Calculated properties

Within PET-MAD-S 1.6 (machine-learned potential), Sc5In2N7 in Immm (Immm order with 29% unlike pairs) is found to have a relative energy taking the Immm atomic ordering with 48% unlike-species pairs as zero of -3.183 meV/atom.